B2 ScAg (space group #221) / RPBE (remark: not checked against measurements) / ρ₀ × λ, isotropic constant electron mean free path: 10.7 ×10⁻¹⁶ Ω m²
ThCr2Si2-type YIr2Si2, r2SCAN structure / HSE06 / (ρ₀λ)_a, constant mean free path: 22.4 ×10⁻¹⁶ Ω m² / c-axis ρ₀λ figure of merit in the constant-mean-free-path approximation: 12.8 ×10⁻¹⁶ Ω m² / ρλ product (constant mean free path, from the direction-averaged conductivity): 17.9 ×10⁻¹⁶ Ω m²
inverse perovskite Ti3InC, r2SCAN structure / HSE06 / ρ₀ × λ, isotropic constant electron mean free path: 16.9 ×10⁻¹⁶ Ω m²
RhSi (space group Pnma), r2SCAN structure, axes b < a < c / r²SCAN / (ρ₀λ)_a, constant mean free path: 109 ×10⁻¹⁶ Ω m² / product of bulk resistivity and electron mean free path for current along b, with constant mean free path: 15.8 ×10⁻¹⁶ Ω m² / c-axis ρ₀λ figure of merit in the constant-mean-free-path approximation: 30.6 ×10⁻¹⁶ Ω m² / ρλ product (constant mean free path, from the direction-averaged conductivity): 28.6 ×10⁻¹⁶ Ω m²
Ca5Au2 (space group #15), r2SCAN structure, axes b < c < a / r²SCAN / ρλ product (constant mean free path, from the direction-averaged conductivity): 22.0 ×10⁻¹⁶ Ω m²
La7Ni16 (space group #121), r2SCAN structure / HSE06 / (ρ₀λ)_a, constant mean free path: 32.2 ×10⁻¹⁶ Ω m² / c-axis ρ₀λ figure of merit in the constant-mean-free-path approximation: 34.5 ×10⁻¹⁶ Ω m² / ρλ product (constant mean free path, from the direction-averaged conductivity): 32.9 ×10⁻¹⁶ Ω m²
B2 RuGa (space group Pm-3m), r2SCAN structure / LAK / ρ₀ × λ, isotropic constant electron mean free path: 5.87 ×10⁻¹⁶ Ω m²
ZrAs (space group #225), r2SCAN structure / r²SCAN (remark: the lattice has imaginary phonons at 295 K in one or more functionals) / ρ₀ × λ, isotropic constant electron mean free path: 10.3 ×10⁻¹⁶ Ω m²
YRh3Si2 (space group #191), r2SCAN structure / r²SCAN / (ρ₀λ)_a, constant mean free path: 38.9 ×10⁻¹⁶ Ω m² / c-axis ρ₀λ figure of merit in the constant-mean-free-path approximation: 7.87 ×10⁻¹⁶ Ω m² / ρλ product (constant mean free path, from the direction-averaged conductivity): 16.8 ×10⁻¹⁶ Ω m²
tetragonal Mo2B, r2SCAN structure / PBEsol (remark: the lattice has imaginary phonons at 295 K in one or more functionals) / (ρ₀λ)_a, constant mean free path: 8.08 ×10⁻¹⁶ Ω m² / c-axis ρ₀λ figure of merit in the constant-mean-free-path approximation: 6.28 ×10⁻¹⁶ Ω m² / ρλ product (constant mean free path, from the direction-averaged conductivity): 7.37 ×10⁻¹⁶ Ω m²
CaCo2Si2 (space group #139) / RPBE (remark: not checked against measurements) / (ρ₀λ)_a, constant mean free path: 17.7 ×10⁻¹⁶ Ω m² / c-axis ρ₀λ figure of merit in the constant-mean-free-path approximation: 12.8 ×10⁻¹⁶ Ω m² / direction-averaged ρ₀λ product (constant mean free path approximation): 15.7 ×10⁻¹⁶ Ω m²
YCoAl2 (space group Cmcm), r2SCAN structure, axes a < c < b / r2SCAN with spin–orbit coupling / (ρ₀λ)_a, constant mean free path: 10.6 ×10⁻¹⁶ Ω m² / product of bulk resistivity and electron mean free path for current along b, with constant mean free path: 19.7 ×10⁻¹⁶ Ω m² / c-axis ρ₀λ figure of merit in the constant-mean-free-path approximation: 13.6 ×10⁻¹⁶ Ω m² / ρλ product (constant mean free path, from the direction-averaged conductivity): 13.7 ×10⁻¹⁶ Ω m²
TaSiAs (space group #129), r2SCAN structure / r²SCAN / (ρ₀λ)_a, constant mean free path: 31.8 ×10⁻¹⁶ Ω m² / c-axis ρ₀λ figure of merit in the constant-mean-free-path approximation: 27.1 ×10⁻¹⁶ Ω m² / ρλ product (constant mean free path, from the direction-averaged conductivity): 30.1 ×10⁻¹⁶ Ω m²
HfIrSn (space group #189), r2SCAN structure / HSE06 / (ρ₀λ)_a, constant mean free path: 354 ×10⁻¹⁶ Ω m² / c-axis ρ₀λ figure of merit in the constant-mean-free-path approximation: 13.3 ×10⁻¹⁶ Ω m² / ρλ product (constant mean free path, from the direction-averaged conductivity): 37.1 ×10⁻¹⁶ Ω m²
lacunar spinel GaNb4S8, r2SCAN structure / LAK / ρ₀ × λ, isotropic constant electron mean free path: 44.3 ×10⁻¹⁶ Ω m²
L12 LaPb3, r2SCAN structure / r2SCAN with spin–orbit coupling / ρ₀ × λ, isotropic constant electron mean free path: 13.0 ×10⁻¹⁶ Ω m²
L12 Cu3Au (space group Pm-3m) / PBEsol (remark: not checked against measurements) / ρ₀ × λ, isotropic constant electron mean free path: 9.50 ×10⁻¹⁶ Ω m²
ZrCuGe (space group #62), r2SCAN structure, axes b < a < c / LAK / (ρ₀λ)_a, constant mean free path: 14.3 ×10⁻¹⁶ Ω m² / product of bulk resistivity and electron mean free path for current along b, with constant mean free path: 24.6 ×10⁻¹⁶ Ω m² / c-axis ρ₀λ figure of merit in the constant-mean-free-path approximation: 25.4 ×10⁻¹⁶ Ω m² / ρλ product (constant mean free path, from the direction-averaged conductivity): 20.0 ×10⁻¹⁶ Ω m²
Hf4Al3 (space group P6/mmm), r2SCAN structure / r²SCAN / (ρ₀λ)_a, constant mean free path: 34.6 ×10⁻¹⁶ Ω m² / c-axis ρ₀λ figure of merit in the constant-mean-free-path approximation: 12.6 ×10⁻¹⁶ Ω m² / ρλ product (constant mean free path, from the direction-averaged conductivity): 21.9 ×10⁻¹⁶ Ω m²
Heusler LiAg2In (space group #225) / r²SCAN (remark: not checked against measurements) / ρ₀ × λ, isotropic constant electron mean free path: 9.53 ×10⁻¹⁶ Ω m²
Pt2B (space group P63/mmc), r2SCAN structure / PBEsol (remark: the lattice has imaginary phonons at 295 K in one or more functionals) / (ρ₀λ)_a, constant mean free path: 7.91 ×10⁻¹⁶ Ω m² / c-axis ρ₀λ figure of merit in the constant-mean-free-path approximation: 9.96 ×10⁻¹⁶ Ω m² / ρλ product (constant mean free path, from the direction-averaged conductivity): 8.50 ×10⁻¹⁶ Ω m²
φ-AgIn2 (space group #140) / TASK (remark: not checked against measurements) / (ρ₀λ)_a, constant mean free path: 9.52 ×10⁻¹⁶ Ω m² / c-axis ρ₀λ figure of merit in the constant-mean-free-path approximation: 9.91 ×10⁻¹⁶ Ω m² / direction-averaged ρ₀λ product (constant mean free path approximation): 9.64 ×10⁻¹⁶ Ω m²
Na2HgPb (space group #63), r2SCAN structure, axes c < b < a / HSE06 / (ρ₀λ)_a, constant mean free path: 176 ×10⁻¹⁶ Ω m² / product of bulk resistivity and electron mean free path for current along b, with constant mean free path: 45.8 ×10⁻¹⁶ Ω m² / c-axis ρ₀λ figure of merit in the constant-mean-free-path approximation: 44.1 ×10⁻¹⁶ Ω m² / ρλ product (constant mean free path, from the direction-averaged conductivity): 59.8 ×10⁻¹⁶ Ω m²
RuB2 (space group Pmmn), r2SCAN structure, axes a < c < b / PBEsol / (ρ₀λ)_a, constant mean free path: 24.6 ×10⁻¹⁶ Ω m² / product of bulk resistivity and electron mean free path for current along b, with constant mean free path: 13.7 ×10⁻¹⁶ Ω m² / c-axis ρ₀λ figure of merit in the constant-mean-free-path approximation: 23.0 ×10⁻¹⁶ Ω m² / ρλ product (constant mean free path, from the direction-averaged conductivity): 19.1 ×10⁻¹⁶ Ω m²